Calculated properties

compound  system  method  remark  result
amorphous In-Ga-Zn-O (In:Ga:Zn = 5:1:6)  O atom (neighbours Zn at 1.93 Å (which has 4 O), Zn at 1.94 Å (5 O), Zn at 1.94 Å (4 O), Zn at 2.10 Å (5 O)), defect-free quenched configuration #1, spectral broadening 1 eV, measured ZnO peak used as the energy calibration standard  r²SCAN with half a core hole  such values missed their lab check; a learned potential made the glass  onset of the O K-edge absorption (where the cross-section reaches 0.25 Mb) 532.45 eV; centroid of the O K-edge absorption (over 528 to 548 eV) 538.90 eV; peak energy of the O K-edge absorption (1st of 3 peaks) 535.3 eV; peak energy of the O K-edge absorption (2nd of 3 peaks) 537.6 eV; peak energy of the O K-edge absorption (3rd of 3 peaks) 541.8 eV
the Σ7 (111) twist grain boundary in rock-salt MgO  -  hybrid DFT (HSE06)  not checked against measurements  grain boundary energy 1.463 J/m²
CH3C(C)CHC* + O* → CH2C(C)CHC* + OH* on Ru(0001)  -  harmonic transition-state theory on r²SCAN+rVV10//rev-vdW-DF2  the same calculation in rev-vdW-DF2 missed its lab check on barriers  log10 of the forward rate constant in s⁻¹ (200 °C, per site at unit coverages) -2.6; log10 of the forward rate constant in s⁻¹ (300 °C, per site at unit coverages) 0.0; log10 of the forward rate constant in s⁻¹ (400 °C, per site at unit coverages) 1.9; log10 of the backward rate constant in s⁻¹ (300 °C, per site at unit coverages) 5.2
Ga-La co-doped wurtzite AlN with 8.33% Ga and 8.33% La on the cation sites  zero external stress, random alloy modelled by one Al40Ga4La4N48 SQS  DFT (r2SCAN)  -  longitudinal sound speed along c at open circuit 9.42 km/s